DFT results

awaruite (FeNi3), Nb_{Fe}, 1/8 substitution by PBEsol+DMFT => largest lasting moment of a d shell in the paramagnet 2.618 μB, largest instantaneous moment of a d shell 2.807 μB
AgInTeS (I212121) by PBEsol => volume 28.0 Å³/atom
CaCu2GaGe (Imm2), neutral Cu-on-Ge antisite, 25-atom cell by r2SCAN => mean outward shift of the defect site's first shell of neighbours -0.020 Å, largest shift of a host atom 0.083 Å
CuPd3Fe (Cmcm, no. 63) by PBEsol => volume 13.5 Å³/atom